Simulation summary

At the CHGNet 0.3.0 (machine-learned potential) level, neodymium copper oxide (No. 139) (under biaxial strain of +0.75% in the (001) plane) shows an energy relative to the unstrained cell of 1.322 meV/atom and a mean in-plane stress, positive in tension of 2.065 GPa.
At the PET-OMat-S (machine-learned potential) level, the niobium titanium nitride Nb2Ti3N5 (No. 139) (+3% uniaxial strain parallel to [100]) shows an energy relative to the unstrained cell of 8.651 meV/atom and a uniaxial stress, positive in tension of 8.839 GPa.
According to DFT-LDA, CuAu-type Ga0.5In0.5P (under biaxial strain of +2.4% in the (001) plane) has an energy relative to the unstrained cell of 8.624 meV/atom and a mean in-plane stress, positive in tension of 2.548 GPa.
According to PET-OMat-S (machine-learned potential), Ti8CN7 (No. 65) (under biaxial strain of +3% in the (001) plane) has an energy relative to the unstrained cell of 28.29 meV/atom and a mean in-plane stress, positive in tension of 14.49 GPa.
At the PET-OMat-S (machine-learned potential) level, the Hf-Ta-Fe compound HfTaFe4 (No. 186) (under biaxial strain of -1.5% in the (0001) plane) shows an energy relative to the unstrained cell of 3.617 meV/atom and a mean in-plane stress, positive in tension of -2.962 GPa.
At the DFT-LDA level, ordered LaGa0.5Al0.5O3 (No. 12) (under biaxial strain of +0.5% in the (001) plane) shows an energy relative to the unstrained cell of 0.602 meV/atom and a mean in-plane stress, positive in tension of 2.026 GPa.
At the BLYP level, ordered Sn0.25Si0.25Ge0.5 (No. 122) (under biaxial strain of -3% in the (001) plane) shows an energy relative to the unstrained cell of 15.34 meV/atom and a mean in-plane stress, positive in tension of -3.109 GPa.
At the GFN1-xTB (tight binding) level, GeSi2N4 (No. 160) (-2.4% uniaxial strain parallel to [1-100]) shows an energy relative to the unstrained cell of 6.976 meV/atom and a uniaxial stress, positive in tension of -9.980 GPa.
According to CHGNet 0.3.0 (machine-learned potential), the Ni-Ag-In compound NiAgIn (No. 156) (uniaxial strain ∥ [1-100]: +2%, transverse dimensions constant) has an energy relative to the unstrained cell of 2.624 meV/atom and a uniaxial stress, positive in tension of 2.487 GPa.
At the GGA-PBE level, ordered Sn0.5Ge0.5S0.25Te0.75 (No. 8) (under biaxial strain of +2% in the (010) plane) shows an energy relative to the unstrained cell of 4.164 meV/atom and a mean in-plane stress, positive in tension of 1.171 GPa.
According to EAM (force field), Au (Fm-3m) (-2.25% biaxial strain in the (001) plane) has an energy relative to the unstrained cell of 4.355 meV/atom and a mean in-plane stress, positive in tension of -1.966 GPa.
According to PET-OMat-S (machine-learned potential), MoAl2 (P4/mmm) (+1.5% biaxial strain in the (001) plane, other dimensions held) has an energy relative to the unstrained cell of 6.006 meV/atom and a mean in-plane stress, positive in tension of 3.179 GPa.
According to GGA-PBEsol, Sc2AlN3 (Immm) (+2.25% shear strain between [001] and [100]) has an energy relative to the unstrained cell of 2.054 meV/atom and a shear stress of 2.836 GPa.
According to SevenNet-l3i5 (machine-learned potential), SbFeO3 (No. 160) (+0.75% uniaxial strain parallel to [0001]) has an energy relative to the unstrained cell of 0.239 meV/atom and a uniaxial stress, positive in tension of 0.746 GPa.
At the PET-OMAD-S (machine-learned potential) level, chlorargyrite (silver monochloride) (under biaxial strain of +3% in the (110) plane) shows an energy relative to the unstrained cell of 4.328 meV/atom and a mean in-plane stress, positive in tension of 1.155 GPa.
At the DFT-LDA level, ZrPtS4 (P2/m) (-3% biaxial strain in the (100) plane) shows an energy relative to the unstrained cell of 17.46 meV/atom and a mean in-plane stress, positive in tension of -5.144 GPa.
According to MACE-MPA-0 (machine-learned potential), rock-salt potassium fluoride (under biaxial strain of +3.6% in the (111) plane) has an energy relative to the unstrained cell of 8.083 meV/atom and a mean in-plane stress, positive in tension of 1.736 GPa.
At the MACE-MPA-0 (machine-learned potential) level, the vanadium molybdenum nitride VMoN2 (No. 194) (under biaxial strain of -1.6% in the (0001) plane) shows an energy relative to the unstrained cell of 11.17 meV/atom and a mean in-plane stress, positive in tension of -12.35 GPa.
According to GGA-PBEsol, PbSnSSe (No. 160) (+1.6% biaxial strain in (0001), no Poisson relaxation) has an energy relative to the unstrained cell of 4.800 meV/atom and a mean in-plane stress, positive in tension of 1.913 GPa.
According to revPBE, chromatite (calcium chromate(VI)) (under biaxial strain of +0.75% in the (001) plane) has an energy relative to the unstrained cell of 0.464 meV/atom and a mean in-plane stress, positive in tension of 0.663 GPa.
At the r²SCAN level, monoclinic barium bismuth oxide (No. 12) (uniaxial strain ∥ [010]: +1%, transverse dimensions constant) shows an energy relative to the unstrained cell of 0.966 meV/atom and a uniaxial stress, positive in tension of 1.871 GPa.
At the GFN1-xTB (tight binding) level, indium monophosphide (under biaxial strain of +1% in the (001) plane) shows an energy relative to the unstrained cell of 1.273 meV/atom and a mean in-plane stress, positive in tension of 0.764 GPa.
At the rSCAN level, O3-NaScO2 (R-3m) (+3% biaxial strain in the (0001) plane) shows an energy relative to the unstrained cell of 20.73 meV/atom and a mean in-plane stress, positive in tension of 9.260 GPa.
According to SCAN, a sheet of HfPtS2Se2 (+3.2% biaxial strain in its plane) has an energy relative to the unstrained cell of 18.50 meV/atom and a mean in-plane stress, positive in tension of 2.477 N/m.
According to DFT-LDA, α-tin(II) oxide (+3% biaxial strain in (001), no Poisson relaxation) has an energy relative to the unstrained cell of 17.13 meV/atom and a mean in-plane stress, positive in tension of 5.234 GPa.
At the CHGNet 0.3.0 (machine-learned potential) level, scheelite lanthanum orthoniobate (shear strain of +4.5% between the [110] and [001] directions) shows an energy relative to the unstrained cell of 0.966 meV/atom and a shear stress of 0.790 GPa.
At the PET-OMat-S (machine-learned potential) level, B2 HgMn (+1% uniaxial strain parallel to [001]) shows an energy relative to the unstrained cell of 0.140 meV/atom and a uniaxial stress, positive in tension of 0.192 GPa.
At the MACE-MPA-0 (machine-learned potential) level, ordered Zr0.25Ti0.75MoSi2 (No. 5) (-1.5% uniaxial strain parallel to [100]) (remark: doubtful: it relaxed to a cell whose proportions differ from the given one's by over 8%) shows an energy relative to the unstrained cell of 0.753 meV/atom and a uniaxial stress, positive in tension of -1.000 GPa.
At the MACE-MPA-0 (machine-learned potential) level, 3C-carborundum (No. 216) (+1% uniaxial strain parallel to [001]) shows an energy relative to the unstrained cell of 0.807 meV/atom and a uniaxial stress, positive in tension of 2.460 GPa.
According to MACE-MPA-0 (machine-learned potential), ScInSi2O7 (No. 5) (+1% uniaxial strain parallel to [010]) has an energy relative to the unstrained cell of 0.526 meV/atom and a uniaxial stress, positive in tension of 1.394 GPa.
According to PET-MAD-S 1.6 (machine-learned potential), In3PAsSb (Cm) (+2.25% biaxial strain in the (001) plane) has an energy relative to the unstrained cell of 7.479 meV/atom and a mean in-plane stress, positive in tension of 1.788 GPa.
According to GGA-PBEsol, TiSiC2 (No. 156) (under biaxial strain of -0.8% in the (11-20) plane) has an energy relative to the unstrained cell of 1.586 meV/atom and a mean in-plane stress, positive in tension of -2.338 GPa.